HSE06 on r2SCAN geometries run on amorphous In-Zn oxide (In:Zn = 2:1), O atom (bonded to 2 In and 1 Zn; 3.21 Å from the defect) at an O vacancy holding one H (charge +1; as H on metal; the missing O was bonded to 3 In and 1 Zn; nearest metals Zn at 1.8 Å, In at 2.1 Å, In at 2.3 Å, In at 2.6 Å and In at 3.4 Å) (remark: such values missed their lab check; a learned potential made the glass) finished: nuclear quadrupole coupling constant C_Q of ¹⁷O = 3.02 MHz
HSE06 on r2SCAN geometries run on amorphous In2O3, O atom (bonded to 4 In; 3.03 Å from the defect) at an O vacancy (charge 0; the missing O was bonded to 3 In; nearest metals In at 1.5 Å, In at 1.8 Å, In at 3.0 Å, In at 3.6 Å and In at 3.7 Å) (remark: such values missed their lab check; a learned potential made the glass) finished: nuclear quadrupole coupling constant C_Q of ¹⁷O = 2.20 MHz
optB88-vdW//r2SCAN+rVV10 run on bare Co(0001) slab, reaction [C5H7O2]* + MoO2Cl2 → Cl* + [C5H7O2]MoO2Cl* at a full inhibitor layer of acetylacetone (enol) (bound by Hacac → C5H7O2* + ½ H2; 2.7 per nm²), 1.47 nm² of surface per supercell (remark: not checked against measurements; a structure isn't fully relaxed; from a constrained structure, not a true saddle) finished: TS energy relative to separated reactants = -0.18 eV
r2SCAN run on interstitial H near the interface of amorphous Al2O3 on amorphous InGa3Zn2O8, 3.0 Å into the amorphous InGa3Zn2O8 from interface 2, bonded to 1 O at charge +1, bonded to 1 Ga + 1 In at charge -1 (remark: one site in one model; one charge is only metastable; not converged with the cell's size; its depth differs with its charge; the same calculation in HSE06 missed its lab check) finished: defect level (+1/-1) above EV of a-InGa3Zn2O8 = 2.81 eV